{"formula": "4H-SiC", "sg": "P6_3mc", "case": "V_C-Al_Si associate, 4H polytype, charge -2, spin 1/2, on the hexagonal site of Si and the quasi-cubic site of C, about Cs symmetry, nucleus: C with 4 Si at 1.85 to 1.90 Å, 1.9 Å from the atom with the most spin, mean of 2 alike", "xc": "HSE06", "smallest-magnitude principal component of the carbon-13 HFC tensor [MHz]": 3.90, "middle principal component of the carbon-13 HFC tensor (ordered by magnitude) [MHz]": 4.28, "A(¹³C) principal value (largest in magnitude) [MHz]": 9.04, "core spin-polarisation contribution to the ¹³C Fermi contact term [MHz]": -1.08}
{"formula": "cubic C", "sg": "Fd-3m", "case": "V_C-As_C associate, charge 0, spin 1/2, about C2h symmetry, nucleus: C with 3 C at 1.51 to 1.55 Å and 1 As at 1.99 Å, 2.74 Å from the atom with the most spin, mean of 2 alike", "xc": "HSE06", "smallest-magnitude principal component of the carbon-13 HFC tensor [MHz]": -14.6, "middle principal component of the carbon-13 HFC tensor (ordered by magnitude) [MHz]": -15.3, "A(¹³C) principal value (largest in magnitude) [MHz]": -21.5, "core spin-polarisation contribution to the ¹³C Fermi contact term [MHz]": 2.21}